Simulation summary

r²SCAN gives Ca2Cu3Zn4 in Fmmm a Ca-3d N(EF) per eV per Ca atom of 0.51, a Cu-3d N(EF) per eV per Cu atom of 0.088 and a Zn-3d N(EF) per eV per Zn atom of 0.007.

r²SCAN gives Bi5Rh2O12 in C2/m a Bi-6s N(EF) per eV per Bi atom of 0.092, a Bi-6p N(EF) per eV per Bi atom of 0.035, a Rh-4d N(EF) per eV per Rh atom of 0.82 and an O-2p N(EF) per eV per O atom of 0.22.

r²SCAN gives Ti2S3 in R-3 a Ti-3d N(EF) per eV per Ti atom of 1.24 and a S-3p N(EF) per eV per S atom of 0.090.

r²SCAN gives Hf2MnNi3 in P6_3/mmc a Hf-5d N(EF) per eV per Hf atom of 0.88, a Mn-3d N(EF) per eV per Mn atom of 0.48 and a Ni-3d N(EF) per eV per Ni atom of 0.50.

r²SCAN predicts that IrPd4Pt15 in P4/mmm has an Ir-5d N(EF) per eV per Ir atom of 2.16, a Pd-4d N(EF) per eV per Pd atom of 1.52 and a Pt-5d N(EF) per eV per Pt atom of 1.55.

r²SCAN gives YAu2In3 in Pmc2_1 an Y-4d N(EF) per eV per Y atom of 0.65, an Au-5d N(EF) per eV per Au atom of 0.067, an In-5s N(EF) per eV per In atom of 0.075 and an In-5p N(EF) per eV per In atom of 0.29.

r²SCAN gives TaAl12 in Im-3 a Ta-5d N(EF) per eV per Ta atom of 1.96 and an Al-3p N(EF) per eV per Al atom of 0.35.

r²SCAN predicts that Fe10GaB3 in Fm-3m has a Fe-3d N(EF) per eV per Fe atom of 0.42, a Ga-4s N(EF) per eV per Ga atom of 0.084, a Ga-4p N(EF) per eV per Ga atom of 0.28 and a B-2p N(EF) per eV per B atom of 0.22.

r²SCAN gives Pd8BiP2 in C2/m a Pd-4d N(EF) per eV per Pd atom of 0.27, a Bi-6s N(EF) per eV per Bi atom of 0.079, a Bi-6p N(EF) per eV per Bi atom of 0.53 and a P-3p N(EF) per eV per P atom of 0.38.

r²SCAN gives MoGa2 in Cmcm a Mo-4d N(EF) per eV per Mo atom of 0.75, a Ga-4s N(EF) per eV per Ga atom of 0.001 and a Ga-4p N(EF) per eV per Ga atom of 0.039.

r²SCAN predicts that V2RuB2 in Cmmm has a V-3d N(EF) per eV per V atom of 1.08, a Ru-4d N(EF) per eV per Ru atom of 0.69 and a B-2p N(EF) per eV per B atom of 0.069.

r²SCAN predicts that Sc3Cu4Sn2Si2 in Immm has a Sc-3d N(EF) per eV per Sc atom of 0.34, a Cu-3d N(EF) per eV per Cu atom of 0.069, a Sn-5s N(EF) per eV per Sn atom of 0.004, a Sn-5p N(EF) per eV per Sn atom of 0.090 and a Si-3p N(EF) per eV per Si atom of 0.22.

r²SCAN gives Ba5Ag2Ga in I4/mcm a Ba-5d N(EF) per eV per Ba atom of 0.76, an Ag-4d N(EF) per eV per Ag atom of 0.024, a Ga-4s N(EF) per eV per Ga atom of 0.023 and a Ga-4p N(EF) per eV per Ga atom of 1.18.

r2SCAN+rVV10 predicts that YTe2S in Cmcm has an Y-4d N(EF) per eV per Y atom of 0.031, a Te-5s N(EF) per eV per Te atom of 0.028, a Te-5p N(EF) per eV per Te atom of 0.24 and a S-3p N(EF) per eV per S atom of 0.014.

r2SCAN+U+rVV10 gives TlVF2 in R-3m a Tl-6s N(EF) per eV per Tl atom of 0.083, a Tl-6p N(EF) per eV per Tl atom of 0.65, a V-3d N(EF) per eV per V atom of 0.015 and a F-2p N(EF) per eV per F atom of 0.007.

r²SCAN predicts that Cu6ZnIn in P-6m2 has a Cu-3d N(EF) per eV per Cu atom of 0.086, a Zn-3d N(EF) per eV per Zn atom of 0.007, an In-5s N(EF) per eV per In atom of 0.090 and an In-5p N(EF) per eV per In atom of 0.41.

r²SCAN predicts that La4Pd3Al in Pmm2 has a La-5d N(EF) per eV per La atom of 0.98, a La-4f N(EF) per eV per La atom of 0.10, a Pd-4d N(EF) per eV per Pd atom of 0.10 and an Al-3p N(EF) per eV per Al atom of 0.56.

r²SCAN gives NbIrAl2 in P4/mmm a Nb-4d N(EF) per eV per Nb atom of 0.62, an Ir-5d N(EF) per eV per Ir atom of 0.15 and an Al-3p N(EF) per eV per Al atom of 0.086.

r²SCAN predicts that BaCuMnSe3 in Cmcm has a Ba-5d N(EF) per eV per Ba atom of 0.11, a Cu-3d N(EF) per eV per Cu atom of 0.54, a Mn-3d N(EF) per eV per Mn atom of 0.32 and a Se-4p N(EF) per eV per Se atom of 0.61.

r²SCAN gives La2Ni2Pd in P4/mbm a La-5d N(EF) per eV per La atom of 0.68, a La-4f N(EF) per eV per La atom of 0.080, a Ni-3d N(EF) per eV per Ni atom of 0.37 and a Pd-4d N(EF) per eV per Pd atom of 0.18.

r²SCAN predicts that BaPdIn2Ge in I4mm has a Ba-5d N(EF) per eV per Ba atom of 0.37, a Pd-4d N(EF) per eV per Pd atom of 0.21, an In-5s N(EF) per eV per In atom of 0.10, an In-5p N(EF) per eV per In atom of 0.30, a Ge-4s N(EF) per eV per Ge atom of 0.022 and a Ge-4p N(EF) per eV per Ge atom of 0.43.

r²SCAN predicts that VCu4Zn5 in P4/mmm has a V-3d N(EF) per eV per V atom of 0.70, a Cu-3d N(EF) per eV per Cu atom of 0.068 and a Zn-3d N(EF) per eV per Zn atom of 0.008.

r²SCAN gives Nb3Mo3Al2 in R32 a Nb-4d N(EF) per eV per Nb atom of 1.18, a Mo-4d N(EF) per eV per Mo atom of 0.84 and an Al-3p N(EF) per eV per Al atom of 0.37.

r²SCAN gives La2Rh3AgSn4 in P-4m2 a La-5d N(EF) per eV per La atom of 0.86, a La-4f N(EF) per eV per La atom of 0.097, a Rh-4d N(EF) per eV per Rh atom of 0.69, an Ag-4d N(EF) per eV per Ag atom of 0.092, a Sn-5s N(EF) per eV per Sn atom of 0.042 and a Sn-5p N(EF) per eV per Sn atom of 0.50.